DFT results

[PET-OMat-S (machine-learned potential)] tetragonal CoPtNi₂Si₄ [I4mm, tetragonal]: bulk modulus = 154 GPa